thermal (plasma-free) ALD of W on W(110), W(C6H6)2 + N2H4 chemistry, doses: 10 Pa for 2 s then 100 Pa for 10 s, with 5 s purges by a mean-field microkinetic model on r2SCAN+rVV10//rev-vdW-DF2 (worse than guessing on published processes) (remark: this model missed its lab check; the model has no sink for the precursor's carbon, so any that stays limits growth; saturation is unsure, as dense layers rebuild the surface; no growth of W, with solid WC favoured; that may be false, as this functional puts deposition too far uphill; the lack of growth may be false, as a ligand can't leave in the model) => net per-cycle W growth at 100 °C 0.00 atoms/nm²